Computed values

Calculations on a cobalt substitutional on lead (Co_{Pb}) in galena (lead monosulfide) in Fm-3m, no. 225 with HSE06 hybrid DFT yield a closest cobalt–sulfur distance, charge state 0 of 2.40 angstrom and an off-centre displacement of the Co atom at charge 0 of 0.60 angstrom.